## LaNi$_{2}$O$_{4}$ (C2/c), Zr atom occupying a La lattice site, 1 in 4
PBEsol results
remark: doubtful: it relaxed to a cell whose proportions differ from the given one's by over 8%
D(E) averaged from about 0.4 eV below to about 0.4 eV above E$_{F}$: 0.571 states/eV per atom
degree of spin polarisation around E$_{F}$: -37.86 %
net spin magnetisation per cell: 2.987 μ_B
highest spin moment of any atom: 0.347 μ_B

## Bi$_{2}$FeMgO$_{6}$ (R3), Ca atom occupying a Mg lattice site, 1 in 4
BEEF-vdW results
D(E) averaged from about 0.4 eV below to about 0.4 eV above E$_{F}$: 0.200 states/eV per atom
degree of spin polarisation around E$_{F}$: -22.15 %
net spin magnetisation per cell: 13.97 μ_B
highest spin moment of any atom: 3.068 μ_B

## beta-CNb$_{2}$, B atom occupying a C lattice site (site 1 of 2), 8.33% B
HISS results
D(E) averaged from about 0.4 eV below to about 0.4 eV above E$_{F}$: 0.328 states/eV per atom

## rutile O$_{2}$V (P4$_{2}$/mnm)
MS2 results
D(E) averaged from about 0.4 eV below to about 0.4 eV above E$_{F}$: 0.386 states/eV per atom
degree of spin polarisation around E$_{F}$: 99.61 %
highest spin moment of any atom: 1.098 μ_B

## MnPdPt$_{14}$ (P4/mmm), neutral C interstitial, 32-atom cell
PBEsol results
D(E) averaged from about 0.4 eV below to about 0.4 eV above E$_{F}$: 1.226 states/eV per atom
degree of spin polarisation around E$_{F}$: 6.51 %
net spin magnetisation per cell: 8.321 μ_B
highest spin moment of any atom: 3.683 μ_B

## B2 RuTi, Y atom occupying a Ti lattice site, 1 in 16
HSE06 results
D(E) averaged from about 0.4 eV below to about 0.4 eV above E$_{F}$: 0.159 states/eV per atom

## AlIn2N2Sb (Cm)
HSE06 results
D(E) averaged from about 0.4 eV below to about 0.4 eV above E$_{F}$: 0.089 states/eV per atom

## S$_{3}$Sc$_{2}$Zr (P6$_{3}$/mmc), neutral S vacancy (next to 6 Sc), 36-atom cell
PBEsol results
D(E) averaged from about 0.4 eV below to about 0.4 eV above E$_{F}$: 0.479 states/eV per atom

## HfS$_{6}$TaZr, Br atom occupying a S lattice site (next to 1 Hf and 2 Zr) in a sheet, 1 in 18
PBEsol results
remark: doubtful: this method may have relaxed the cell to another structure than the given one
D(E) averaged from about 0.4 eV below to about 0.4 eV above E$_{F}$: 0.401 states/eV per atom

## As$_{3}$MgRh$_{6}$Si (P$\bar{6}$m2), neutral As vacancy, 33-atom cell
SG4 results
D(E) averaged from about 0.4 eV below to about 0.4 eV above E$_{F}$: 0.499 states/eV per atom

## CuHfMoTi (P4mm), neutral Mo-on-Hf antisite defect, 32-atom cell
r2SCAN results
D(E) averaged from about 0.4 eV below to about 0.4 eV above E$_{F}$: 0.874 states/eV per atom

## CaSi$_{3}$Zn$_{4}$ (P4/mmm), neutral Ca vacancy, 32-atom cell
r2SCAN results
D(E) averaged from about 0.4 eV below to about 0.4 eV above E$_{F}$: 0.208 states/eV per atom

## Cu$_{4}$MnPd (F$\bar{4}$3m)
r2SCAN+rVV10 results
D(E) averaged from about 0.4 eV below to about 0.4 eV above E$_{F}$: 0.409 states/eV per atom
degree of spin polarisation around E$_{F}$: -14.66 %
highest spin moment of any atom: 4.317 μ_B

## FeCo4Ni7 (P-1)
HSE06 results
D(E) averaged from about 0.4 eV below to about 0.4 eV above E$_{F}$: 0.276 states/eV per atom
degree of spin polarisation around E$_{F}$: -20.42 %
highest spin moment of any atom: 3.358 μ_B

## Al$_{3}$MoTi$_{4}$ (P4/mmm), Ge atom occupying an Al lattice site (site 2 of 3), 1 in 12
PBEsol results
D(E) averaged from about 0.4 eV below to about 0.4 eV above E$_{F}$: 0.754 states/eV per atom

## Ag$_{4}$Al$_{5}$Ca$_{2}$ (Fmmm), Zn atom occupying an Al lattice site (site 3 of 3), 1 in 15
SG4 results
D(E) averaged from about 0.4 eV below to about 0.4 eV above E$_{F}$: 0.323 states/eV per atom